{"compound": "CsKF2", "space_group": "P4/mmm", "method": "r²SCAN", "remark": "doubtful: the cell and its end members may not have kept one structure", "mixing energy relative to CsF and KF in the Fm-3m structure [meV per atom]": 63.75}
{"compound": "Cs7KF8", "space_group": "Fm-3m, No. 225", "method": "B3LYP", "remark": "doubtful: it includes the strain energy of another functional's geometry", "mixing energy relative to CsF and KF in the Fm-3m structure [meV per atom]": 15.69}